DFT results

PBEsol run on monoclinic AuSn2Bi3 in #9 finished: density of electronic states g(E) within roughly 0.4 eV on either side of the Fermi level = 0.263 states/eV per atom, highest zone-center phonon frequency of the computed cell = 148.1 cm-1
PBEsol run on BaP in P-62m, on the lattice of CaP finished: calculated electronic band gap = 0.00 eV
SevenNet-0 (machine-learned potential) run on CaLa2Ga3 in P4/mmm finished: elastic stiffness coefficient c44 = 19.09 GPa, νH = 0.369, longitudinal sound velocity vl (polycrystalline) = 3.321 km/s, vt (polycrystal) = 1.511 km/s, Debye temperature from elastic constants = 170.6 K
LDA run on Li2Ca2PAs in P-6m2 finished: hole eff. mass (directional harmonic avg.) = 0.220 m₀, isotropic shear modulus μ (Hill approximation) = 44.93 GPa, Young's modulus (Voigt–Reuss–Hill average) = 105.9 GPa, elastic stiffness coefficient c11 = 129.9 GPa, elastic stiffness coefficient c12 = 28.84 GPa
vdW-DF3-opt2 run on rhombohedral TeS2 (tellurium disulfide) in #166, biaxial ε∥ = -3%, (0001) plane finished: wavenumber of the lowest-lying optical phonon at the Brillouin zone centre (negative if imaginary) = 126.9 cm-1
PBEsol run on hexagonal ScZr3 in #187, lattice fixed to that of YZr3 finished: density of electronic states g(E) within roughly 0.2 eV on either side of the Fermi level = 1.176 states/eV per atom, average band velocity magnitude at EF = 2.165 10⁵ m/s, free-carrier plasma energy averaged over all directions = 2.696 eV, basal-plane Drude plasma energy ħω_p = 3.010 eV, ħω_p,c = 1.918 eV, bulk resistivity × MFP, directional mean = 21.95 10⁻¹⁶ Ω m²
PBEsol run on hexagonal SrPdO3 in #182 finished: hole eff. mass (directional harmonic avg.) = 2.467 m₀, isotropic shear modulus μ (Hill approximation) = 42.15 GPa, Young's modulus (Voigt–Reuss–Hill average) = 110.7 GPa, elastic stiffness coefficient c11 = 126.7 GPa, elastic stiffness coefficient c12 = 71.24 GPa
r2SCAN run on hexagonal MnGa2 in #191 finished: calculated electronic band gap = 0.00 eV
PBEsol run on orthorhombic Ba2In6BiSb in #38 finished: wavenumber of the lowest-lying optical phonon at the Brillouin zone centre (negative if imaginary) = 15.52 cm-1
PBEsol run on tetragonal BaGa2Te4 in #125 (remark: doubtful: the gap is so narrow that the bands may be inverted) finished: hole eff. mass (directional harmonic avg.) = 0.263 m₀
MACE-MPA-0 (machine-learned potential) run on rhombohedral SrBi2Sc2O7 in #155 finished: cell volume per atom = 19.6 Å3/atom
HSE06 run on Zr3NbGa2N2 in P3m1, on the lattice of Ti3NbGa2N2 finished: density of electronic states g(E) within roughly 0.2 eV on either side of the Fermi level = 0.318 states/eV per atom